Calculated properties

We ran PBE+D3(BJ) on an atomically thin sheet of SnTe₂ and found that its computed band gap is 0.00 eV.